Calculated properties

Within HSE06 on r²SCAN geometries, an O atom (bonded to 2 In, 1 Ga and 1 Zn; 2.60 Å from the defect) at an O vacancy holding two H (charge 0; as two H on metals; the missing O was bonded to 2 In and 2 Zn; nearest metals Zn at 2.1 Å, In at 2.2 Å, Zn at 2.6 Å, In at 3.2 Å and Ga at 3.4 Å) in low-density a-InGaZnO4 model with ρ = 5.24 g·cm⁻³ (remark: such values missed their lab check; a learned potential made the glass; includes a lasting rearrangement of the glass) is found to have a ¹⁷O C_Q of -1.30 MHz.